{"formula": "amorphous-phase MgSiO₃", "case": "reaction Mg-O + H2 → Mg-H + H-O of one molecule with one Mg-O bond, at one 2.21 Å bond picked as typical, with the attacked Mg bonded to 5 O, and the leaving O to 2 Si and 1 Mg at angles of 90° and 120° to the bond, before the molecule comes", "xc": "r2SCAN+rVV10", "remark": "a learned potential made the glass", "q_Bader(attacked Mg) [e]": 1.72, "Bader charge on the leaving O atom [e]": -1.65}